Calculated properties

* diamond cubic Si (Fd-3m), Sb on Si's site next to interstitial F, in its lowest form at each charge: DD-r²SCAN (remark: the pair may not be bound) transition level ε(2+/0) measured from the VBM 0.15 eV, dε(+2/0)/dP, referenced to the VBM -20 meV/GPa, pressure derivative of the (+2/0) level depth below the conduction-band minimum 3 meV/GPa
* interstitial oxygen in amorphous indium gallium zinc oxide (In:Ga:Zn = 1:1:2), at a site where it rests at charge 0 as a peroxide ion, with O bonded to Ga at 1.90 Å, In at 2.47 Å, and O bonded to Ga at 1.89 Å, Zn at 2.03 Å: HSE (remark: a learned potential made the glass; not checked against measurements, and a related check on crystals missed; one site in one model; includes a lasting rearrangement of the glass) transition level ε(0/2−) measured from the VBM 1.78 eV
* C on B's site beside C on N's site in free-standing monolayer h-BN: r²SCAN+rVV10 + SOC (remark: such values missed their lab check) transition level ε(+/0) measured from the VBM -0.35 eV, ε(+1/0) vs. vacuum -6.39 eV
* an adatom of Ag on free-standing monolayer 2H-WS2: r²SCAN+rVV10 (remark: such values missed their lab check) transition level ε(+/0) measured from the VBM 0.94 eV, transition level ε(+/0) measured down from the CBM 1.03 eV, ε(+1/0) vs. vacuum -5.01 eV, transition level ε(0/−) measured from the VBM 2.27 eV, transition level ε(0/−) measured down from the CBM -0.30 eV, ε(0/-1) vs. vacuum -3.68 eV
* monoclinic HfO$_2$ (P2$_1$/c, #14), $\mathrm{Si_{Hf}}$-$\mathrm{C_{O}}$ pair, in its lowest form at each charge: r²SCAN (remark: not checked against measurements) transition level ε(3+/2+) measured from the VBM 1.91 eV, dε(+3/+2)/dP, referenced to the VBM -15 meV/GPa, pressure derivative of the (+3/+2) level depth below the conduction-band minimum 20 meV/GPa
* 4H-SiC, $\mathrm{Be_{C}}$ defect, on the quasi-cubic site of C, net spin 1 μB at charge -1 and 0 μB at charge -2: HISS (remark: the same atoms are lower as another defect; this method missed its lab check) transition level ε(−/2−) measured from the VBM 2.57 eV, transition level ε(−/2−) measured down from the CBM 1.11 eV [experimental value: SiC (6H, P63mc): defect level above the valence band = 0.6 eV (for Be, acceptor, second level, thermal ionisation); SiC (phase not stated): defect level above the valence band = 0.6 eV (for Be, acceptor, second of two levels, simplified model analysis, Hall measurements)]
* Ge on In's site beside a vacancy of Se in free-standing monolayer InSe: rev-vdW-DF2 (remark: such values missed their lab check) transition level ε(2+/+) measured from the VBM -0.82 eV, transition level ε(2+/+) measured down from the CBM 2.28 eV, ε(+2/+1) vs. vacuum -6.97 eV, transition level ε(+/0) measured from the VBM 0.62 eV, transition level ε(+/0) measured down from the CBM 0.85 eV, ε(+1/0) vs. vacuum -5.54 eV
* HfZrO$_4$ (Pc, #7), $\mathrm{Ga_{Hf}}$ defect, net spin 1 μB at charge -2 and 0 μB at charge -3: r²SCAN (remark: one charge is never the lowest (negative U); the same atoms are lower as another defect; this method missed its lab check) transition level ε(2−/3−) measured from the VBM 4.42 eV, transition level ε(2−/3−) measured down from the CBM 0.05 eV